Calculated properties

AgCaO₈S₂ (P1̄, triclinic) by r2SCAN => m*_DOS (electrons) 13 m0, conduction-band effective DOS at room temperature 1.1e+21 per cm³, energy of the next same-spin conduction band above the lowest conduction band 4.27 eV, hole mass 13 m0, hole DOS effective mass 12 m0, NV (300 K) 1e+21 per cm³
AgGaOS (P2₁/c, monoclinic) by r2SCAN => m*_DOS (electrons) 0.33 m0, conduction-band effective DOS at room temperature 4.7e+18 per cm³, energy distance from the lowest conduction band to the next 0.48 eV, hole mass 1.5 m0, hole DOS effective mass 6.0 m0, NV (300 K) 3.7e+20 per cm³
C₁₆H₁₃IN₂O (P1̄, triclinic) by r2SCAN+rVV10 => m*_DOS (electrons) 12 m0, conduction-band effective DOS at room temperature 1e+21 per cm³, energy distance from the lowest conduction band to the next 0.00 eV, hole mass 10 m0, hole DOS effective mass 8.8 m0, NV (300 K) 6.6e+20 per cm³
Po₂RaSr (R3̄m, rhombohedral) by r2SCAN+rVV10 => m*_DOS (electrons) 0.93 m0, conduction-band effective DOS at room temperature 2.3e+19 per cm³, energy distance from the lowest conduction band to the next 1.88 eV, hole mass 0.65 m0, hole DOS effective mass 0.78 m0, NV (300 K) 1.7e+19 per cm³
Ho₃Na₄Se₈Y (R3̄m, rhombohedral) by r2SCAN+rVV10 => m*_DOS (electrons) 1.2 m0, conduction-band effective DOS at room temperature 3.3e+19 per cm³, energy distance from the lowest conduction band to the next 0.00 eV, hole mass 0.74 m0, hole DOS effective mass 1.5 m0, NV (300 K) 4.4e+19 per cm³
Br₄In₂Mn (Fddd, orthorhombic) by r2SCAN+U+rVV10 => m*_DOS (electrons) 1.8 m0, conduction-band effective DOS at room temperature 6.1e+19 per cm³, energy of the next same-spin conduction band above the lowest conduction band 0.01 eV, hole mass 3.3 m0, hole DOS effective mass 4.4 m0, NV (300 K) 2.3e+20 per cm³
PbPuRb₂Se₄ (P2/m, monoclinic) by r2SCAN+rVV10 => m*_DOS (electrons) 6.1 m0, conduction-band effective DOS at room temperature 3.8e+20 per cm³, energy of the next same-spin conduction band above the lowest conduction band 0.08 eV, hole mass 1.0 m0, hole DOS effective mass 1.2 m0, NV (300 K) 3.4e+19 per cm³
AsLiNpO₆ (P1̄, triclinic) by r2SCAN => m*_DOS (electrons) 2.9 m0, conduction-band effective DOS at room temperature 1.2e+20 per cm³, energy of the next same-spin conduction band above the lowest conduction band 0.10 eV, E_CBM(opposite spin) − E_CBM 0.30 eV, hole DOS effective mass 25 m0, NV (300 K) 3.1e+21 per cm³
Ca₂LaN₄V (Pmn2₁, orthorhombic) by r2SCAN => m*_DOS (electrons) 1.4 m0, conduction-band effective DOS at room temperature 4e+19 per cm³, energy distance from the lowest conduction band to the next 0.28 eV, hole mass 1.9 m0, hole DOS effective mass 2.3 m0, NV (300 K) 8.8e+19 per cm³
Cl₈Li₂MnTl (P1̄, triclinic) by r2SCAN+U => m*_DOS (electrons) 3.7 m0, conduction-band effective DOS at room temperature 1.8e+20 per cm³, energy of the next same-spin conduction band above the lowest conduction band 1.20 eV, E_CBM(opposite spin) − E_CBM 1.10 eV, hole mass 3.4 m0, hole DOS effective mass 2.4 m0
Cl₄LiNaPb (Imma, orthorhombic) by r2SCAN+rVV10 => m*_DOS (electrons) 1.1 m0, conduction-band effective DOS at room temperature 2.8e+19 per cm³, energy distance from the lowest conduction band to the next 0.21 eV, hole mass 1.4 m0, hole DOS effective mass 1.7 m0, NV (300 K) 5.4e+19 per cm³
C₂PtRb₂ (P3̄m1, trigonal) by r2SCAN => m*_DOS (electrons) 1.0 m0, conduction-band effective DOS at room temperature 2.5e+19 per cm³, energy distance from the lowest conduction band to the next 0.89 eV, hole mass 0.48 m0, hole DOS effective mass 11 m0, NV (300 K) 8.9e+20 per cm³